Simulation summary

| Formula | Symmetry | Theory | V/N [Å3/atom] |
|---|---|---|---|
| BaHg | #221 | r2SCAN | 36.1 |